DFT results

Crystal; Space group; System; Method; d(In–As) of the most stretched bond at tensile strain ε = 12.5% [Å]; d(In–As) of the most stretched bond at tensile strain ε = 14.1% [Å]; d(In–As) of the most stretched bond at tensile strain ε = 15% [Å]; d(In–As) of the most stretched bond at tensile strain ε = 16.2% [Å]; d(In–As) of the most stretched bond at tensile strain ε = 17.5% [Å]
InAs (indium(III) arsenide); F4̄3m; [111] tensile test under a steady hydrostatic tensile preload of 2 GPa, otherwise free to deform, stress and strain zeroed after preloading; r2SCAN meta-GGA; 2.970; 3.036; 3.073; 3.137; 3.202